Within DFT (r2SCAN), ZrSi on Si(111), with segregated Ge is found to have an interface energy E_int of 0.83 J m-2.

Within r²SCAN+rVV10, NbGe2 (10-10) on a Sc2Te3 (001) substrate (remark: this method failed a lab check: work of separation) is found to have a work of separation per unit area of 1.08 J m-2.

PdCoO2 (0001) on a Ca3BN3 (110) substrate was studied in r²SCAN+rVV10, where its shortest interatomic distance across the interface equals 2.21 Å and its dipole potential step across the interface equals 2.91 eV.

a Sn0.125Ge0.875/Al0.875In0.125As heterostructure (substrate: Ge(110)) was studied in HSE06 with spin–orbit coupling (remark: this method failed a lab check: barrier for electrons), where its band offset CBM(In0.125Al0.875As) − CBM(Ge0.875Sn0.125) equals 0.228 eV.

Within HSE06 with spin–orbit coupling, an InP0.9375As0.0625/Al0.25In0.75As heterostructure (substrate: GaSb(001)) is found to have a band offset CBM(In0.75Al0.25As) − CBM(InAs0.0625P0.9375) of -0.122 eV, a band offset VBM(InAs0.0625P0.9375) − VBM(In0.75Al0.25As) of -0.147 eV, a theoretical energy gap of InP0.9375As0.0625 of 0.901 eV and a theoretical energy gap of Al0.25In0.75As of 0.631 eV.

the Ti2Pd/Ge (100) interface was studied in r²SCAN with HSE06 band edges (remark: this method failed its lab check), where its n-type Schottky barrier height equals 0.45 eV and its p-type Schottky barrier height equals 0.20 eV.

the Al0.7Ta0.3O1.8–SiGe3 interface was studied in r²SCAN with hybrid band edges (remark: a learned potential made the glass; this method failed its lab check), where its ΔE_c (Al0.7Ta0.3O1.8 relative to SiGe3) equals 2.256 eV and its ΔE_v (barrier for holes) equals 3.57 eV.

Within r²SCAN with HSE06 band edges, the PtTe2/4H-SiC (000-1) interface (remark: this method failed its lab check) is found to have an n-type Schottky barrier height of 1.65 eV and a p-type Schottky barrier height of 1.49 eV.

a MoP2 (111)/Mg2Si (111) stack was studied in r²SCAN+rVV10 with HSE06 band edges (remark: this method failed a lab check: a barrier's change between two metals on one substrate), where its n-type Schottky barrier height equals 0.10 eV and its p-type Schottky barrier height equals 0.44 eV.

Within r²SCAN+rVV10, 2L-Ta3TeI7 is found to have a separation energy per unit area of 0.26 J m-2, a shear-mode force constant per unit area of 12.8 GPa/nm and a vertical separation Δz from the lower layer's top atom to the upper layer's bottom atom of 3.114 Å.

P63/mmc Os(0001) on P42/nmc HfO2(101) was studied in r²SCAN+rVV10 with HSE06 band edges (remark: this method failed a lab check: a barrier's change between two metals on one substrate), where its n-type Schottky barrier height equals 2.73 eV and its p-type Schottky barrier height equals 3.58 eV.

the LaGa2/Ge (110) interface was studied in DFT (r2SCAN), where its interface energy E_int equals 0.34 J m-2.

a RuB2 (001)/BiGaO3 (010) stack was studied in r²SCAN+rVV10 with HSE06 band edges (remark: this method failed a lab check: a barrier's change between two metals on one substrate), where its n-type Schottky barrier height equals 0.30 eV and its p-type Schottky barrier height equals 2.64 eV.

Within DFT (r2SCAN), LaIr2 on CdSe(000-1) is found to have an interface energy E_int of -0.33 J m-2.

HfO2 with a crystalline NbZrC2 metal gate, interfacial oxygen 2 nm⁻² was studied in DFT (r2SCAN) (remark: a learned potential made the glass), where its vacuum work function of the electrode cleaved from the insulator equals 5.303 eV and its W_sep (unrelaxed) equals 2.938 J m-2.

Within DFT (r2SCAN), Al2O3 with a largely disordered ScSr metal gate, interfacial oxygen 7 nm⁻² (remark: a learned potential made the glass; this method failed its lab check) is found to have a metal gate effective work function of 3.139 eV.